Calculations on an O atom (in a molecule with no bond to the surface; bonded to C; accepting 2 H bonds from O) of intact adsorbed MeCHO on silanol-terminated SiO$_{2}$ (α-cristobalite, (101) face) with 4.9 single ≡Si–OH sites per nm² (adsorption density 0.61 nm⁻²) with r2SCAN ΔSCF on r2SCAN+rVV10 geometries (remark: not checked against measurements; at best metastable, as a reacted form is lower) yield an initial-state part of the O 1s shift (relative to O bonded to C in gaseous MeCHO) of 1.50 eV.